r²SCAN gives Ba2LuRuO6 (Fm-3m) a Ba phonon band center of 101 cm^-1, a Lu phonon band center of 144 cm^-1, a Ru phonon band center of 271 cm^-1 and an O phonon band center of 383 cm^-1.
r²SCAN predicts that wurtzite GaAs (P63mc, hexagonal) has a Ga phonon band center of 175 cm^-1 and an As phonon band center of 187 cm^-1.
r²SCAN predicts that orthorhombic InVO4 has an In phonon band center of 164 cm^-1, a V phonon band center of 422 cm^-1 and an O phonon band center of 445 cm^-1.
r²SCAN gives Ho3Mn3Ga2Si (P-62m, hexagonal) a Ho phonon band center of 100 cm^-1, a Mn phonon band center of 156 cm^-1, a Ga phonon band center of 156 cm^-1 and a Si phonon band center of 253 cm^-1.